Q: What does LAK on r2SCAN geometries give for an O atom (bonded to 1 In, 1 Ga and 2 Zn; 3.47 Å from the defect) at interstitial H (charge -1; as a hydroxyl; nearest metals Ga at 2.4 Å, Ga at 2.5 Å, Zn at 2.5 Å, Ga at 2.8 Å and In at 2.8 Å) in InGaZnO$_4$ quenched into the amorphous state at 3 K ps⁻¹ (remark: such values missed their lab check; a learned potential made the glass; the structure isn't a minimum in HSE06; metals trap two of the electrons, and in HSE06 such forms are almost never as stable as charge +1; includes a lasting rearrangement of the glass)?
A: The nuclear quadrupole coupling constant C_Q of ¹⁷O is 3.08 MHz.